According to PBEsol ΔSCF on r2SCAN geometries, a Ca(Al)-Zr(Al) pair in α-Al2O3 (charge 0, atom: Ca with 6 O at 2.06 to 2.36 Å, part of the defect) (remark: such values missed their lab check, which had only other elements) has a core-level Ca 2p binding-energy shift (relative to Ca on Al's site at charge -1) of 0.57 eV.